Calculations on Cs2CaTeS in Ima2 with PET-OMat-S (machine-learned potential) (remark: doubtful: the cell and its end members may not have kept one structure) yield an energy of mixing from Cs2CaTe2 and Cs2CaS2 in the Ibam structure of 6.762 meV/atom.